DFT results

Formula & Space group & Method & Result \\
\hline
BaAuTl3 & I4mm & DFT-r2SCAN & shear elastic modulus 12 GPa; Young's modulus 33 GPa \\
NaGdO2 & I41/amd & r²SCAN+U ΔSCF, scaled to measurement & estimated lowest 4f→5d absorption energy of Ce³⁺ 2.99 eV \\
ZnGaSnSb3 & C2221 & a learned potential, on slabs that it relaxed and DFT didn't & area-weighted surface energy of the Wulff shape (MLIP-relaxed slabs, no DFT relaxation) 0.72 J/m^2; fractional contribution of the dominant facet family to the Wulff surface area, using MLFF-relaxed rather than DFT-relaxed slabs 18 %; equilibrium crystal shape (ECS) flatness (slabs relaxed by ML potential, not DFT) 1.003; elongation of the Wulff polyhedron based on surface slabs relaxed by a machine-learned force field instead of DFT 1.01; ECS sphericity from MLFF-relaxed slabs without DFT relaxation 0.97 \\
InSbTe3 & R3m & r²SCANh & average volume per atom 33 A^3/atom \\